{"formula": "amorphous In-Zn oxide (In:Zn = 1:1)", "case": "O atom (bonded to 1 In and 3 Zn; 3.94 Å from the defect) at interstitial H (charge +1; as a hydroxyl; nearest metals Zn at 2.4 Å, In at 2.5 Å, Zn at 2.6 Å, In at 2.6 Å and In at 2.7 Å)", "xc": "LAK on r2SCAN geometries", "remark": "such values missed their lab check; a learned potential made the glass", "quadrupole coupling C_Q of ¹⁷O [MHz]": -3.43}
{"formula": "underdense amorphous InGaZnO4 of density 5.24 g/cm³", "case": "O atom (bonded to 2 Ga and 1 Zn; 3.65 Å from the defect) at interstitial H (charge -1; as a hydroxyl; nearest metals Ga at 2.4 Å, Zn at 2.5 Å, Ga at 2.6 Å, Zn at 2.6 Å and Zn at 3.0 Å)", "xc": "r²SCAN", "remark": "such values missed their lab check; a learned potential made the glass; metals trap two of the electrons, and in HSE06 such forms are almost never as stable as charge +1; includes a lasting rearrangement of the glass", "quadrupole coupling C_Q of ¹⁷O [MHz]": 5.67, "field-gradient asymmetry η": 0.51}
{"formula": "amorphous oxide with a metal composition of In:Ga:Zn = 1:2:1", "case": "O atom (bonded to 1 In and 2 Ga; 3.78 Å from the defect) at an O vacancy holding two H (charge +2; as one H on metal and a hydroxyl; the missing O was bonded to 2 In, 1 Ga and 1 Zn; nearest metals Zn at 2.0 Å, Ga at 2.1 Å, In at 2.5 Å, In at 2.9 Å and Ga at 3.2 Å)", "xc": "HSE06 on r2SCAN geometries", "remark": "such values missed their lab check; a learned potential made the glass", "quadrupole coupling C_Q of ¹⁷O [MHz]": 5.77}
{"formula": "amorphous indium zinc oxide with an atomic In:Zn ratio of 1:2", "case": "O atom (bonded to 2 In and 2 Zn; 2.49 Å from the defect) at an O vacancy holding two H (charge 0; as two H on metals; the missing O was bonded to 2 In and 2 Zn; nearest metals Zn at 1.9 Å, In at 2.1 Å, In at 2.2 Å, Zn at 3.0 Å and Zn at 3.3 Å)", "xc": "r²SCAN", "remark": "such values missed their lab check; a learned potential made the glass", "quadrupole coupling C_Q of ¹⁷O [MHz]": 1.94, "field-gradient asymmetry η": 0.82}
{"formula": "amorphous In-Ga-Zn oxide (In:Ga:Zn = 1:1:4)", "case": "O atom (bonded to 1 In and 3 Zn; 2.54 Å from the defect) at an O vacancy (charge +2; the missing O was bonded to 1 In and 3 Zn; nearest metals Zn at 2.0 Å, Zn at 2.3 Å, In at 2.4 Å, Zn at 2.6 Å and Zn at 3.3 Å)", "xc": "LAK on r2SCAN geometries", "remark": "such values missed their lab check; a learned potential made the glass", "quadrupole coupling C_Q of ¹⁷O [MHz]": 2.40}
{"formula": "amorphous indium gallium oxide with an atomic In:Ga ratio of 3:1", "case": "O atom (bonded to 2 In and 1 Ga; 3.79 Å from the defect) at interstitial H (charge +1; as a hydroxyl; nearest metals Ga at 2.4 Å, In at 2.5 Å, Ga at 2.5 Å, In at 2.5 Å and In at 2.6 Å)", "xc": "LAK on r2SCAN geometries", "remark": "such values missed their lab check; a learned potential made the glass; the structure isn't a minimum in HSE06", "quadrupole coupling C_Q of ¹⁷O [MHz]": 5.19}
{"formula": "amorphous indium gallium oxide with an atomic In:Ga ratio of 1:1", "case": "O atom (bonded to 1 In and 2 Ga; 2.78 Å from the defect) at an O vacancy holding one H (charge +1; as H on metal; the missing O was bonded to 1 In and 3 Ga; nearest metals Ga at 1.8 Å, In at 2.0 Å, Ga at 2.5 Å, Ga at 2.7 Å and Ga at 3.0 Å)", "xc": "LAK on r2SCAN geometries", "remark": "such values missed their lab check; a learned potential made the glass; the sign means little, as η is near 1", "quadrupole coupling C_Q of ¹⁷O [MHz]": -4.97}
{"formula": "amorphous oxide with a metal composition of In:Ga:Zn = 1:3:2", "case": "O atom (bonded to 1 In, 1 Ga and 1 Zn; to 1 In, 2 Ga and 1 Zn without the defect; 3.87 Å from the defect) at an O vacancy (charge +2; the missing O was bonded to 1 In, 1 Ga and 1 Zn; nearest metals In at 2.2 Å, Ga at 2.5 Å, Zn at 2.7 Å, Zn at 3.0 Å and Ga at 3.8 Å)", "xc": "LAK on r2SCAN geometries", "remark": "such values missed their lab check; a learned potential made the glass; includes a lasting rearrangement of the glass", "quadrupole coupling C_Q of ¹⁷O [MHz]": 2.66}